Computed values

Q: What does r2SCAN give for Sc3RhGa3Si2 (P-62m)?
A: The formation energy from the elements is -0.84 eV atom⁻¹.

Task: estimate the r2SCAN result for I substituting for S (site 1 of 3) in Mg3HgS4 (Pmn21) (1 in 16).
Answer: lattice constant a 8.219 Å, unit cell dimension b 7.068 Å, lattice constant c 6.666 Å, average of the 4 shortest interatomic distances from the doping site 3.037 Å and relative change in volume per atom 3.181 %

Task: estimate the PBEsol result for the (110) surface plane of GdMg3 (Fm-3m) (7.7 Å film) (remark: not the ground state).
Answer: work function 3.65 eV

Q: What does r2SCAN give for Ga_{B} in Co21Mn2B6 (Fm-3m) (1 in 6)?
A: The ΔE_sub is 2.34 eV.

Task: estimate the r2SCAN+SOC result for the (100) surface plane of Nb2Ta2Ti (C2/m) (13.4 Å film).
Answer: surface energy γ 2.86 J/m^2

Q: What does PBEsol give for O substituting for C (next to 4 Nb and 1 Ta) in TaNbC2 (P-3m1) (6.25% O) (remark: doubtful: differences from other cells or methods may come from unequal k-meshes, smearings or other settings)?
A: The density of states within about 0.4 eV of the Fermi energy is 0.423 states/eV per atom.

Task: estimate the OFR2 result for Nb2CuLiSe6 (R3).
Answer: theoretical band gap 0.25 eV

Task: estimate the BLYP result for the (11-20) surface plane of Ti2ZrHfN4 (R-3m) (7.8 Å film) (remark: doubtful: it includes the strain energy of another functional's geometry).
Answer: surface energy γ 2.31 J/m^2

Task: estimate the PBEsol result for Bi2In6Co (P-62m).
Answer: density of states within about 0.2 eV of the Fermi energy 0.580 states/eV per atom, C11 54.24 GPa, C12 67.34 GPa, C13 47.86 GPa, C33 67.47 GPa and C44 19.02 GPa

Q: What does HSE06 give for the (11-20) surface plane of In3Ag (P-6m2) (6.5 Å film) (remark: doubtful: the cells may differ in a second way, such as a distortion that only some of them made, so their differences needn't come from the stated change)?
A: The work function is 4.03 eV.

Q: What does HSE06 give for AlB2-type MgB2 (P6/mmm)?
A: The density of states within about 0.4 eV of the Fermi energy is 0.172 states/eV per atom.

Task: estimate the HSE06+D3(BJ) result for a two-dimensional structure of TaTe2 (P-6m2) (1 layer).
Answer: density of states within about 0.2 eV of the Fermi energy 0.739 states/eV per atom

Task: estimate the r2SCAN+SOC result for Sb_{Sn} in Si2GeSn (Imm2) (1 in 8).
Answer: density of states within about 0.4 eV of the Fermi energy 0.183 states/eV per atom

Q: What does r2SCANh give for Pd_{Ge} in trigonal GeSb4Te7 (1 in 4)?
A: The theoretical largest spacing between adjacent energy levels near the Fermi level is 0.409 eV and the theoretical gap between the highest occupied and lowest unoccupied levels is 0.000 eV.
When GeSb4Te7 (amorphous) is measured, the optical gap is 0.5 eV (film, optical transmission).

Task: estimate the HSE06 result for the (110) surface plane of Pt4MoW (P4/mmm) (3.9 Å film) (remark: doubtful: it includes the strain energy of another functional's geometry).
Answer: surface energy γ 2.54 J/m^2

Task: estimate the r2SCAN+rVV10 result for W substituting for Ca in CaCuO2 (P4/mmm) (1 in 8).
Answer: density of states within about 0.4 eV of the Fermi energy 0.304 states/eV per atom

Task: estimate the rev-vdW-DF2 result for the (101) surface plane of VTi2Ge2 (P4/mbm) (9.3 Å film).
Answer: density of states within about 0.2 eV of the Fermi energy 0.773 states/eV per atom

Q: What does PBEsol give for a neutral Mn vacancy (next to 8 Al and 6 Mn) in Mn3FeAl4 (P4/mmm) (32-atom cell)?
A: The average outward movement of the atoms coordinating the defect site is -0.032 Å and the greatest distance moved by any host atom is 0.067 Å.

Q: What does r2SCAN give for the (010) surface plane of FeRuLa2Si4 (Amm2) (4.2 Å film)?
A: The work function is 3.60 eV.

Q: What does PET-MAD-S 1.6 (machine-learned potential) give for Hf2CSb (R-3m)?
A: The C44 is 94.44 GPa, the Poisson's ratio from the Hill-averaged bulk and shear moduli is 0.268, the aggregate compressional wave velocity V_P is 4.421 km s⁻¹, the speed of sound (shear waves, polycrystal) is 2.490 km s⁻¹ and the θ_D from elastic constants is 319.0 K.

Q: What does r2SCAN+rVV10 give for PdN2O6 (P21/c)?
A: The hole eff. mass (directional harmonic avg.) is 3.489 m_e.

Task: estimate the HSE06 result for RuFe3P4 (C2).
Answer: formation energy from the elements 0.08 eV atom⁻¹

Q: What does r2SCAN give for P substituting for C in SnSi3CGe3 (Pmm2) (1 in 4)?
A: The lattice constant a is 3.870 Å, the unit cell dimension b is 7.744 Å, the lattice constant c is 5.330 Å, the average of the 4 shortest interatomic distances from the doping site is 2.394 Å and the relative change in volume per atom is 3.025 %.

Q: What does PBEsol give for the (110) surface plane of CuAgLa2 (Pmc21) (11.0 Å film)?
A: The work function is 3.78 eV.

Task: estimate the HSE06 result for V_{Ga} (q = 0) (site 4 of 5) in AlGa5As5Sb (Pm) (24-atom cell, from the pure elements) (remark: doubtful: it includes the strain energy of another functional's geometry).
Answer: formation energy E_f 2.92 eV

Q: What does r2SCAN give for the (001) surface plane of Y2SiS (I41/amd) (11.3 Å film)?
A: The density of states within about 0.2 eV of the Fermi energy is 0.112 states/eV per atom.

Task: estimate the HSE06 result for V_{Se} (q = 0) (site 1 of 3) in Sc6BSe5 (C2/m) (36-atom cell).
Answer: density of states within about 0.4 eV of the Fermi energy 0.370 states/eV per atom

Task: estimate the WC result for C_{B} in Pt3B (P6322) (1 in 6).
Answer: density of states within about 0.4 eV of the Fermi energy 0.435 states/eV per atom

Task: estimate the r2SCAN+D3(BJ)-ATM result for the (110) surface plane of MoO2 (Fm-3m) (8.7 Å film).
Answer: surface energy γ 1.99 J/m^2

Q: What does HSE06 give for Au_{Cd} in wurtzite-stannite CdCu2GeS4 (Pmn21) (1 in 4) (remark: doubtful: it includes the strain energy of another functional's geometry)?
A: The ΔE_sub is 2.40 eV.

Q: What does MACE-MPA-0 (machine-learned potential) give for Pb_{In} in InAgMg2Te4 (I-42m) (1 in 5)?
A: The ΔE_sub is 0.67 eV.

Q: What does r2SCAN give for the (10-10) surface plane of AlZrMg (P-62m) (20.4 Å film)?
A: The average nearest-neighbor distance is 2.855 Å, the film thickness t from the outermost nuclear positions is 18.69 Å and the closest atom–atom distance is 2.797 Å.